When MgAg₆ [#166] is calculated with DFT-r2SCAN, the interband ε2 (0.5 eV) is 48, the interband ε2 (0.75 eV) is 11, the interband ε2 (1 eV) is 4.4, the interband ε2 (1.25 eV) is 2.3, the interband ε2 (1.5 eV) is 1.3 and the interband ε2 (2 eV) is 0.64.
We ran r2SCAN+rVV10 on Tl₂CeBiS₄ [#10] and found that its calculated least direct gap is 0.29 eV and its calculated band gap with spin-orbit coupling is 0.00 eV.
We ran DFT-r2SCAN on ErGa [#63] and found that its mean Bader charge (Er) is 1.47 e and its mean Bader charge (Ga) is -1.47 e.
We ran DFT-r2SCAN on Ba₂Ag₂ZnO₂Se₂ [#139] and found that its formation energy is -1.6 eV per atom.